DFT results

We ran ωB97M(2) with measured sublimation enthalpies on the reaction Ru(EtCp)2(g) + 2 CH3OH(g) + 15 O2(g) → Ru(s) + 16 CO2(g) + 13 H2(g) (remark: the same calculation in ωB97M-V missed its lab check) and found that its reaction enthalpy at 298 K is -60.52 eV.
When the Rh/Rh via interface, fcc (111) on both sides, with 3.6 N atoms/nm² at the interface (lower layer first, close-packed directions parallel, aligned electrodes) is calculated with RPBE (remark: the same calculation in r2SCAN missed its lab check; an idealized interface), the work of separation (at the weakest cut) is 2.44 J/m².
When the gas-phase dissociation Ru(EtCp)Et(CO)2⁺ → RuEt(CO)2 + EtCp⁺ is calculated with ωB97M-V//ωB97X-D3(BJ) (remark: not checked against measurements; a ground state's spin is unsure), the dissociation energy at 0 K is 4.23 eV.
We ran PBE0-D3(BJ) on r2SCAN+rVV10 geometries on the reaction Si-Si + H2O → Si-OH + H-Si of one molecule with one Si-Si bond in a-Si:H (10% H, H12Si108 cell) (at one 2.43 Å bond picked for a low transition state and for a low product, with the attacked Si bonded to 4 Si, and the leaving Si to 4 Si at angles of 62°, 91° and 119° to the bond) (remark: barely checked against measurements; a learned potential made the glass; probably about 0.2 eV too low, to judge by coupled cluster on molecules; the highest of 2 saddles) and found that its activation barrier (from the molecule's lowest state beside the bond) is 0.57 eV.
When the C–Hf complex (C_Si–Hf_Si) in β-Si3N4 (P6_3/m) (charge -3, C1 symmetry, local vibrational mode: the 2nd highest of 2 found about its light atoms) is calculated with HSE06 at r2SCAN's lattice (remark: the defect has a further local mode, which wasn't calculated; may lie within the host's longitudinal optical band), the harmonic wavenumber is 1181 cm-1.
We ran PBEsol ΔSCF on r2SCAN+rVV10 geometries on a Si atom (in ClSi; bonded to Cl, and to 4 Mo of the surface) of reacted SiCl4 (split into ClSi (on Mo) and 3 × Cl (on Mo)) on adsorbate-free Mo (110) facet (surface coverage 0.89 nm⁻²) (remark: not checked against measurements; other products may be lower) and found that its core-level Si 2p3/2 binding-energy shift (relative to Si bonded to 4 Cl in gaseous SiCl4, after adding the adsorbate-free surface's work function) is -5.92 eV.
We ran GGA-PBEsol on the Σ51 (551)[1-10] symmetric tilt grain boundary in diamond-cubic C (remark: not checked against measurements) and found that its grain boundary energy is 2.459 J/m².
We ran r²SCAN on H at a vacancy trap on the Ru sublattice of RuAl (Pm-3m) (hydrogen with 1 Ru in its first coordination shell) and found that its Bader charge of H is -0.44 e and its Bader volume of H is 5.8 Å³.
We ran rev-vdW-DF2 on the CH3CH + O → CH3C + OH reaction with all species adsorbed on W(110) and found that its C-H distance in the transition state (breaking bond) is 1.57 Å, its H-O distance in the transition state (forming bond) is 1.21 Å, its magnitude of the transition state's imaginary frequency (rigid slab) is 1397 cm-1, its net Bader charge on the adsorbate in the transition state is -1.71 e and its zero-point correction to the forward barrier is -0.11 eV.
We ran r2SCAN with spin–orbit coupling on ZrNbP (Pnma) (r²SCAN geometry, b < a < c setting) and found that its mean Fermi velocity is 4.12 ×10⁵ m/s.
When rutile TiO2 with 1 Y for Ti and 1 V for Ti in 8 formula units (lowest arrangement found, stress-free, space group Cm, the ideal rutile cell's axes a ≤ b) is calculated with GGA-PBEsol (remark: the same calculation in r2SCAN+rVV10 missed its lab check; functionals give different forms of the rutile cell; the cell is polar, so this may be a frozen ferroelectric's response; undoped rutile TiO2 comes out much too soft), the soft-mode frequency along a is 185 cm-1, the soft-mode frequency along b is 185 cm-1, the soft-mode frequency along c is 73 cm-1, the soft-mode share of the ionic permittivity along a is 0.64, the soft-mode share of the ionic permittivity along b is 0.64 and the soft-mode share of the ionic permittivity along c is 0.39.
When F adatom layer on the (111) face of platinum (periodic surface cell of 1.29 square nanometres) is calculated with optB88-vdW//rev-vdW-DF2, the mean formation energy per adsorbate (0.8 per nm², against F2(g)) is -1.96 eV, the mean formation energy per adsorbate (2.3 per nm², against F2(g)) is -1.93 eV, the mean formation energy per adsorbate (4.7 per nm², against F2(g)) is -1.88 eV, the mean formation energy per adsorbate (7.0 per nm², against F2(g)) is -1.85 eV, the mean formation energy per adsorbate (9.3 per nm², against F2(g)) is -1.81 eV and the mean formation energy per adsorbate (11.7 per nm², against F2(g)) is -1.78 eV.
We ran GGA-PBEsol on aluminum atoms randomly occupying tantalum lattice sites in TaN (P-6m2) (5.9 defects per 100 lattice sites, i.e. 12% of the Ta sublattice) and found that its shortest distance from Al to the nearest Al is 2.71 Å, its shortest distance from Al to the nearest Ta is 2.78 Å, its shortest distance from Al to the nearest N is 2.03 Å, its shortest distance from Ta to the nearest Ta is 2.82 Å, its shortest distance from Ta to the nearest N is 2.15 Å and its shortest distance from N to the nearest N is 2.67 Å.
We ran HSE06//r2SCAN+rVV10 on the initially bare amorphous InGaZnO4 surface at an adsorbed HBr coverage of 7.7 nm⁻² (in-plane supercell area: 1.16 nm2) (remark: a rebuilt layer, which a real surface needn't reach; one patch of a glass that a learned potential made) and found that its shift of the vacuum level from the unmodified surface (against the potential deep in the slab) is 0.97 eV.
We ran r2SCAN ΔSCF on C on O's site next to C on O's site in monoclinic HfO2 (P21/c) (charge -2, on the O site with 4 Hf at 2.14 to 2.25 Å and the O site with 3 Hf at 2.04 to 2.14 Å, atom: C with 1 C at 1.55 Å and 4 Hf at 2.10 to 2.72 Å, part of the defect) (remark: such values missed their lab check) and found that its core-level C 1s binding-energy shift (relative to interstitial C at charge +4) is -10.79 eV, its initial-state part of the C 1s shift (relative to interstitial C at charge +4) is -9.30 eV and its final-state (screening) part of the C 1s shift (relative to interstitial C at charge +4) is -1.49 eV.
We ran r2SCAN+rVV10 on the in-layer Se interstitial in free-standing 2H Janus WSSe monolayer (remark: the same atoms are lower as another defect; not checked against measurements) and found that its formation energy when neutral (from solid Se) is 6.91 eV.